| formula | case | theory | remark | result |
|---|---|---|---|---|
| a-InGaZnO (In:Ga:Zn = 4:2:3) | O atom (bonded to 3 In; 2.97 Å from the defect) at interstitial H (charge +1; as a hydroxyl; nearest metals Zn at 2.5 Å, In at 2.6 Å, In at 2.9 Å, In at 3.1 Å and Ga at 3.2 Å) | HSE06 on r2SCAN geometries | such values missed their lab check; a learned potential made the glass | ¹⁷O C_Q 6.68 MHz |
| amorphous SiO2 with 4.1 OH per nm² | C atom (in a molecule with no bond to the surface; bonded to 3 H and C; C-C 1.52 Å) of intact adsorbed (2,4-dimethylpentadienyl)(ethylcyclopentadienyl)ruthenium, coverage 0.69 per nm² | PBEsol ΔSCF on r2SCAN+rVV10 geometries | not checked against measurements; one small patch, and a learned potential made the glass; the surface is metastable, as it has a lower form | core-level C 1s binding-energy shift (relative to C bonded to 3 H and C in gaseous Ru(EtCp)(dmpd), 1.52 Å from its heavy neighbour) -0.44 eV |
| amorphous form of InGaZnO4 | O atom (bonded to 2 In, 1 Ga and 1 Zn; 3.89 Å from the defect) at interstitial H (charge -1; as a hydroxyl; nearest metals Ga at 2.5 Å, Zn at 2.7 Å, In at 3.0 Å, In at 3.2 Å and Zn at 3.6 Å) | HSE06 on r2SCAN geometries | such values missed their lab check; a learned potential made the glass; metals trap two of the electrons, and in HSE06 such forms are almost never as stable as charge +1; includes a lasting rearrangement of the glass | ¹⁷O C_Q -3.26 MHz |
| initially bare Si(111), with adatoms and rest atoms (2×2), after adsorbing 11.7 H per nm² | 1.53 nm² cell | r2SCAN+rVV10 | a rebuilt layer, which a real surface needn't reach; from a provisional projection | average back-bond ICOHP to Si before surface modification (bonds that stay intact, surface Si that receives 1 added H) -5.18 eV; final-state average ICOHP of the unbroken back bonds to Si of surface Si atoms having 1 added H neighbors -5.56 eV |